Computed values

Q: What does HISS give for the (V_{O} + V_{O}) complex in ordered Hf0.5Zr0.5O2 (Pc) (O site with Hf×2, Zr×1 at ⟨d⟩ = 2.11 Å plus O site with Hf×2, Zr×2 at ⟨d⟩ = 2.19 Å, spin moment 0 μB at q = +2, 1 μB at q = +1) (remark: a lower electronic state was found; from an extrapolated curve; such barriers missed their lab check, and real ones can be far lower)?
A: The classical barrier to electron trapping by the defect in charge state +2, from configuration-coordinate curves is 0.12 eV.

Q: What does transition-state theory on rev-vdW-DF2//r2SCAN+rVV10 give for the reaction O-Sn(NMe2)3* + H2O → O-Sn(NMe2)2(OH)* + HNMe2 (co-reactant's ligand exchange; following O-H* + Sn(NMe2)4 → O-Sn(NMe2)3* + HNMe2; the grafted Sn is bonded to one O and one OH of the surface) on hydroxylated wurtzite ZnO(0001) with 5.6 bridging OH/nm² (1.08 nm² slab cell) (remark: r2SCAN+rVV10 missed its lab check on barriers; a higher saddle may lie on the way; the barrier may be largely the molecule's release from another site; the polar slab has an unscreened field)?
A: The log10 of the rate coefficient in s⁻¹ for crossing the barrier out of the adsorbed state at 400 °C is 5.3.

Task: estimate the r2SCAN ΔSCF on r2SCAN+rVV10 geometries result for a C atom (in C2H5; bonded to 3 H and C) of reacted AlEt3 (split into C4H10Al (on Cu and O) and C2H5O (with O from the slab, with no bond to the surface)) on pristine Cu2O (111) facet (0.81 nm⁻² coverage) (remark: its lab check passed, but had no case like this; another termination may be more stable; the surface is metastable, as it has a lower form; other products may be lower).
Answer: C 1s core-level binding energy (CLBE, from the surface's pre-adsorption vacuum level, aligned to one measured peak) 290.00 eV

Task: estimate the LAK ΔSCF on r2SCAN geometries result for an O atom (of a hydroxyl; neighbours Zn at 2.01 Å (which has 4 O), In at 2.17 Å (5 O); H at 0.968 Å; 0.97 Å from the defect) at interstitial H (charge +1; as a hydroxyl; nearest metals Zn at 2.4 Å, In at 2.7 Å, In at 2.8 Å, In at 3.0 Å and In at 3.5 Å) in amorphous oxide of In and Zn in the atomic ratio 5:1 (remark: a learned potential made the glass; without the cell's charged background, about 0.2 eV higher per unit of positive charge).
Answer: ΔEB(O 1s) with respect to the pristine-film O average 1.38 eV